DFT results

NaRhRuO4 (Pnma) by DFT-r2SCAN -> ΔHf -1.26 eV/atom
Ba2PdSn (Pmmn, no. 59) by DFT-r2SCAN -> total magnetic moment per atom 0.00 μB per atom
La2CuN3 (Immm, no. 71), (0 1 5) surface by r2SCAN+rVV10 -> surface energy γ 1.31 J m⁻²
MgAu2InSn2 (P-4m2, no. 115) by DFT-r2SCAN -> ΔHf -0.34 eV/atom
HfTa3Ni2 (Fmm2) by DFT-r2SCAN -> ΔHf -0.25 eV/atom
tin(IV) pyrophosphate (P-1, no. 2) by r2SCAN+rVV10 -> density ρ 3.68 g/cm³, formation energy with respect to competing phases -94 meV/atom, E_coh per atom 5.33 eV/atom
GeNb6O16 (Cc) by DFT-r2SCAN -> shear modulus of elasticity 62 GPa, modulus of elasticity in tension 158 GPa
KFe11O17 (P6_3/mmc, no. 194) by r2SCAN+U -> V/N 12.6 A^3/atom
lithium metaborate (P2_1/c, no. 14) by DFT-r2SCAN -> hole self-trapping energy 1.12 eV, ε_STH − ε_VBM 2.61 eV
ZrSnN2 (R3m) by DFT-HSE06 -> theoretical band gap 1.72 eV
uranyl metavanadate (Pnma, no. 62) by DFT-HSE06 -> theoretical band gap 3.92 eV
V4Re (I4/m, no. 87) by DFT-r2SCAN -> shear modulus of elasticity 67 GPa, modulus of elasticity in tension 183 GPa
Y2Sc4WN8 (C2/m, no. 12), (0 0 1) surface by DFT-r2SCAN -> surface energy γ 1.12 J m⁻²
ZnGaAl2SiN5 (P2_1, no. 4), (1 0 -2) surface by DFT-r2SCAN -> surface energy γ 2.01 J m⁻²
ordered In6.5Ga1.5Sb11 (P3m1, no. 156) by r2SCAN+rVV10 -> weighted surface energy of the Wulff shape 0.48 J m⁻², percentage area of the main crystallographic form in the equilibrium habit 35 %, flatness of the Wulff polyhedron 1, elongation of the Wulff shape 1.13, equilibrium crystal shape (ECS) sphericity Ψ 0.87, E_f of a 5 nm nanoparticle 0.005 eV/atom
Cd2ZnBeTe4 (I-42m) by HSE06+D3 -> theoretical lowest direct bandgap 2.30 eV, density ρ 5.89 g/cm³
CaY2HfSe6 (Fdd2, no. 43) by an optimally tuned hybrid (PBE-based) -> tuned fraction of short-range exact exchange 35.7 %, WF spread Ω for the orbital used to tune the hybrid 2.61 Å²
CsCuCl2 (I4/mcm, no. 140) by DFT-r2SCAN -> total magnetic moment per atom 0.00 μB per atom
lithium aluminum disulfide (P-4m2, no. 115), face: (0 0 1) by r2SCAN+rVV10 -> weighted surface energy of the Wulff shape 0.78 J m⁻², percentage area of the main crystallographic form in the equilibrium habit 52 %, flatness of the Wulff polyhedron 1.2, elongation of the Wulff shape 1, equilibrium crystal shape (ECS) sphericity Ψ 0.93, E_f of a 5 nm nanoparticle -1.325 eV/atom
ScTi2O5 (Cc, no. 9) by r2SCAN+U -> V/N 11.3 A^3/atom
Nb13VAlB30 (P-6m2, no. 187), (10-12) surface by DFT-r2SCAN -> surface energy γ 2.45 J m⁻²
Ba7AgNb16O48 (Pm, no. 6) by r2SCANh -> ΔHf -3.02 eV/atom
yttrium zirconate pyrochlore by DFT-r2SCAN (remark: without LO-TO splitting) -> ω_max(Γ) 778 cm⁻¹
CsAlS4 (P4/ncc, no. 130) by r2SCAN+rVV10 -> V/N 27.7 A^3/atom
Ta8Pt2C7 (P-3m1, no. 164) by DFT-r2SCAN -> theoretical band gap 0.00 eV
CsCuS (Cmcm, no. 63) by rev-vdW-DF2 -> V/N 31.1 A^3/atom
NiPt2Si6 (Immm, no. 71), (0 5 1) surface, no spin by DFT-r2SCAN -> surface energy γ 0.93 J m⁻²
NaV2O5 (Pmmn, no. 59) by DFT-r2SCAN -> ΔHf -2.57 eV/atom
Zr4Cu4In3Sn (P-43m, no. 215) by DFT-r2SCAN -> B0 112 GPa
Sn2GeO6 (Pbcn, no. 60), (0 3 1) surface by r2SCAN+rVV10 -> surface energy γ 1.80 J m⁻²
HfSb2 (C2/m) by DFT-r2SCAN -> B0 81 GPa
Mg2VB5 (Cmcm, no. 63) by DFT-r2SCAN -> total magnetic moment per atom 0.00 μB per atom